Simulation summary

Cs2ZrCl6 (Fm-3m) by PET-MAD, harmonic (on a structure that the potential relaxed and DFT didn't) => frequency of the softest zone-centre optic mode with a machine-learning interatomic potential (negative when imaginary) 45 cm⁻¹, ω_max(Γ) (MLIP, no LO-TO splitting) 318 cm⁻¹, MLIP-predicted frequency of the softest cell-doubling mode (negative for an unstable mode) 22 cm⁻¹, most negative phonon frequency (MLIP, 0 if no imaginary modes) 0 cm⁻¹, highest phonon frequency from a machine-learned interatomic potential 338 cm⁻¹, MLIP-predicted mean phonon wavenumber 133 cm⁻¹